Simulation summary

| Formula | Space group | Functional | Effective mass of holes in the a–b plane [m0] | Hole eff. mass (c direction) [m0] |
|---|---|---|---|---|
| rhombohedral Li2CaHgCl6 | R3, no. 146 | r2SCAN | 4.9 | 4.4 |